DD-r2SCAN gives a N_O center in monoclinic HfO2 (No. 14) (on the O site with 3 Hf neighbours at a mean 2.08 Å, net spin 1 μB at charge +4 and 0 μB at charge +3, in a metastable form at charge +4) (remark: it has rearranged away from the named sites; one charge is never the lowest (negative U); such barriers missed their lab check, and real ones can be far lower) a Marcus capture barrier (electron capture at charge +4) of 2.14 eV.

DD-r2SCAN predicts that a Mo_i center in diamond cubic Si (No. 227) (net spin 1 μB at charge +1 and 0 μB at charge 0) (remark: such barriers missed their lab check, and real ones can be far lower) has a Marcus capture barrier (electron capture at charge +1) of 2.00 eV and a Marcus capture barrier (hole capture at charge 0) of 0.12 eV.

DFT-r2SCAN predicts that interstitial Ta in 4H-SiC (P63mc) (net spin 0 μB at charge +3 and 1 μB at charge +2) (remark: such barriers missed their lab check, and real ones can be far lower) has a Marcus capture barrier (electron capture at charge +3) of 1.44 eV, a classical capture barrier from the configuration-coordinate curves (hole capture at charge +2) of 0.06 eV and a Marcus capture barrier (hole capture at charge +2) of 0.04 eV.

DFT-HSE06 gives a Sr_Ga center in wurtzite GaN (net spin 2 μB at charge +1 and 1 μB at charge 0) (remark: the carrier changes its orbital on the way; from an extrapolated curve; such barriers missed their lab check, and real ones can be far lower) a Marcus capture barrier (hole capture at charge 0) of 0.04 eV.

HISS predicts that a V_Al center in wurtzite AlN (No. 186) (net spin 2 μB at charge -1 and 1 μB at charge -2) (remark: such barriers missed their lab check, and real ones can be far lower) has a Marcus capture barrier (electron capture at charge -1) of 2.26 eV and a Marcus capture barrier (hole capture at charge -2) of 1.15 eV.

DFT-HSE06 gives Ag on Si's site in β-Si3N4 (P63/m) (net spin 3 μB at charge 0 and 2 μB at charge -1) (remark: such barriers missed their lab check, and real ones can be far lower) a Marcus capture barrier (hole capture at charge -1) of 0.05 eV.